Calculated properties

Within r²SCAN+U, RbCo2F6 (C2/m) is found to have an energy separation to the next valence band of the same spin of 0.03 eV.
Within r²SCAN, CsNaPuF6 (P-31c) is found to have an energy separation to the next valence band of the same spin of 0.00 eV and an energy distance to the opposite-spin VBM of 2.66 eV.
Within r²SCAN, Ra2LuNpO6 (Fm-3m) is found to have an energy separation to the next valence band of the same spin of 0.63 eV.
Within r²SCAN, NaRu(PO4)2 (R-3) is found to have an energy separation to the next valence band of the same spin of 0.19 eV.
Within r²SCAN+U, CaGeVO5 (C2/c) is found to have an energy separation to the next valence band of the same spin of 0.00 eV.
Within r²SCAN+rVV10, NaRuCl6 (R-3m) is found to have an energy separation to the next valence band of the same spin of 0.18 eV.
Within r²SCAN+U, Ac2FeRhO6 (P21/c) is found to have an energy separation to the next valence band of the same spin of 0.00 eV.
Cs3LiCo2Br8 (P-3m1) was studied in r²SCAN+U+rVV10, where its energy separation to the next valence band of the same spin equals 0.01 eV.
Within r²SCAN, GdTa3O9 (C2/m) is found to have an energy separation to the next valence band of the same spin of 0.22 eV.
Within r²SCAN+rVV10, LiSrGdTe3 (Cmcm) is found to have an energy separation to the next valence band of the same spin of 0.03 eV.
Ag2PtF8 (C2/m) was studied in r²SCAN, where its energy separation to the next valence band of the same spin equals 0.01 eV.
Ag4CuF6 (P4/mnc) was studied in r²SCAN, where its energy separation to the next valence band of the same spin equals 0.00 eV and its energy distance to the opposite-spin VBM equals 0.34 eV.
Within r²SCAN, CuCrZrS4 (P2/m) is found to have an energy separation to the next valence band of the same spin of 0.01 eV.
NaCe2TaO6 (P21/c) was studied in r²SCAN+U, where its energy separation to the next valence band of the same spin equals 0.00 eV and its energy distance to the opposite-spin VBM equals 2.70 eV.
Na2CaRuO4 (Imma) was studied in r²SCAN, where its energy separation to the next valence band of the same spin equals 0.00 eV.
Within r²SCAN+U, Sr2CoPdO6 (P-1) is found to have an energy separation to the next valence band of the same spin of 0.01 eV.
Within r²SCAN, Pu2PoO6 (P-3m1) is found to have an energy separation to the next valence band of the same spin of 0.05 eV.
AgCd2TeO6 (P1) was studied in r²SCAN, where its energy separation to the next valence band of the same spin equals 0.31 eV.
Within r²SCAN+U, Sr3PbNiO6 (R-3c) is found to have an energy separation to the next valence band of the same spin of 0.00 eV.
Within r²SCAN+U, CaMnSiO4 (Cmcm) is found to have an energy separation to the next valence band of the same spin of 0.00 eV.
Within r²SCAN, Mn4P6N12S (I-43m) is found to have an energy separation to the next valence band of the same spin of 0.02 eV.
Fr2OsF6 (P-3m1) was studied in r²SCAN, where its energy separation to the next valence band of the same spin equals 0.60 eV.
Na3Sc3MoO8 (C2/m) was studied in r²SCAN+U, where its energy separation to the next valence band of the same spin equals 0.07 eV.
Within r²SCAN+U, CaMn8O16 (Pc) is found to have an energy separation to the next valence band of the same spin of 0.00 eV.
double perovskite LiSm2OsO6 was studied in r²SCAN, where its energy separation to the next valence band of the same spin equals 0.11 eV.
Within r²SCAN+rVV10, C8H9F8N4NiP (P4/nmm) is found to have an energy separation to the next valence band of the same spin of 0.00 eV.
Cs2GdTmS4 (P-3m1) was studied in r²SCAN+rVV10, where its energy separation to the next valence band of the same spin equals 0.00 eV.
Mg3MnS4 (P2/c) was studied in r²SCAN, where its energy separation to the next valence band of the same spin equals 0.05 eV.
Within r²SCAN+rVV10, Hg2OsCl8 (C2/m) is found to have an energy separation to the next valence band of the same spin of 0.06 eV.
Within r²SCAN, KGd(CO3)2 (C2/c) is found to have an energy separation to the next valence band of the same spin of 0.23 eV.
CdMnAl4Se8 (P-4) was studied in r²SCAN+rVV10, where its energy separation to the next valence band of the same spin equals 0.04 eV.
Ba2NiZrS5 (Cmc21) was studied in r²SCAN+rVV10, where its energy separation to the next valence band of the same spin equals 0.07 eV.